Computed values

[r2SCAN+rVV10] Tl3NdBi2S6 [C2/m]: Bi–S nearest-neighbor distance = 2.83 angstrom, Nd–S nearest-neighbor distance = 2.84 angstrom, Tl–S nearest-neighbor distance = 3.19 angstrom
[r2SCAN+rVV10] Rb3SmHo2Te6 [C2/m]: Ho–Te nearest-neighbor distance = 3.08 angstrom, Sm–Te nearest-neighbor distance = 3.14 angstrom, Rb–Te nearest-neighbor distance = 3.58 angstrom
[r²SCAN] LaCuZn [Pmma]: Cu–Zn nearest-neighbor distance = 2.56 angstrom, La–Cu nearest-neighbor distance = 3.10 angstrom
[r2SCAN+rVV10] C16H14N4 [P-1]: H–N nearest-neighbor distance = 1.03 angstrom, C–H nearest-neighbor distance = 1.08 angstrom, C–N nearest-neighbor distance = 1.33 angstrom
[r²SCAN] CaScIn [Pnma]: Sc–In nearest-neighbor distance = 2.96 angstrom, Ca–In nearest-neighbor distance = 3.27 angstrom
[r²SCAN] ZrCoIn [P-62m]: Co–In nearest-neighbor distance = 2.60 angstrom, Zr–Co nearest-neighbor distance = 2.82 angstrom
[r²SCAN] Y5BiP6 [C2/m]: Y–P nearest-neighbor distance = 2.81 angstrom, Bi–P nearest-neighbor distance = 2.90 angstrom
[r²SCAN] La2CuZn [Fm-3m]: La–Cu nearest-neighbor distance = 3.21 angstrom, La–Zn nearest-neighbor distance = 3.21 angstrom
[r2SCAN+rVV10] AgPt4Te8 [F-43m]: Pt–Te nearest-neighbor distance = 2.68 angstrom, Ag–Te nearest-neighbor distance = 2.71 angstrom
[r²SCAN] ZrTi4Mn [C2/m]: Ti–Mn nearest-neighbor distance = 2.41 angstrom, Zr–Mn nearest-neighbor distance = 2.77 angstrom
[r2SCAN+rVV10] CH6GeI3N3 [P21/c]: N–H nearest-neighbor distance = 1.01 angstrom, C–N nearest-neighbor distance = 1.33 angstrom, Ge–I nearest-neighbor distance = 2.81 angstrom, H–I nearest-neighbor distance = 2.81 angstrom
[r²SCAN] Y5Pd2 [C2/c]: Y–Pd nearest-neighbor distance = 2.83 angstrom
[r2SCAN+rVV10] Ba12FeSi3S20 [Pm]: Si–S nearest-neighbor distance = 2.10 angstrom, Fe–S nearest-neighbor distance = 2.20 angstrom, Ba–S nearest-neighbor distance = 3.02 angstrom, shortest S–S distance = 3.06 angstrom
[r2SCAN+rVV10] C4H4N2 [Pna21]: C–H nearest-neighbor distance = 1.08 angstrom, C–N nearest-neighbor distance = 1.33 angstrom
[r²SCAN] CrMnFe6 [R-3m]: Cr–Fe nearest-neighbor distance = 2.47 angstrom, shortest Fe–Fe distance = 2.49 angstrom, Mn–Fe nearest-neighbor distance = 2.50 angstrom
[r2SCAN+U] SrLaNiO4 [I4mm]: Ni–O nearest-neighbor distance = 1.92 angstrom, La–O nearest-neighbor distance = 2.37 angstrom, Sr–O nearest-neighbor distance = 2.46 angstrom
[r²SCAN] CsHgPdF5 [Imma]: Pd–F nearest-neighbor distance = 1.97 angstrom, Hg–F nearest-neighbor distance = 2.25 angstrom, Cs–F nearest-neighbor distance = 3.07 angstrom
[r²SCAN] Pd7AlGe2 [I4/mmm]: Pd–Ge nearest-neighbor distance = 2.48 angstrom, Pd–Al nearest-neighbor distance = 2.74 angstrom, shortest Pd–Pd distance = 2.74 angstrom
[r²SCAN] SrGa2S4 [Fddd]: Ga–S nearest-neighbor distance = 2.25 angstrom, Sr–S nearest-neighbor distance = 3.11 angstrom
[r²SCAN] Ba2SrSi2 [P4/mbm]: shortest Si–Si distance = 2.38 angstrom, Sr–Si nearest-neighbor distance = 3.39 angstrom, Ba–Si nearest-neighbor distance = 3.48 angstrom
[r²SCAN] Ca8PtN4 [F-43m]: Ca–N nearest-neighbor distance = 2.45 angstrom, Ca–Pt nearest-neighbor distance = 2.66 angstrom
[r²SCAN] HgIr2S4 [Fd-3m]: Ir–S nearest-neighbor distance = 2.38 angstrom, Hg–S nearest-neighbor distance = 2.56 angstrom
[r²SCAN] LiTaO2F2 [P21/c]: Ta–O nearest-neighbor distance = 1.88 angstrom, Li–F nearest-neighbor distance = 1.93 angstrom, Ta–F nearest-neighbor distance = 2.01 angstrom
[r²SCAN] CaIrSi [P4/nmm]: Ir–Si nearest-neighbor distance = 2.42 angstrom, Ca–Si nearest-neighbor distance = 3.08 angstrom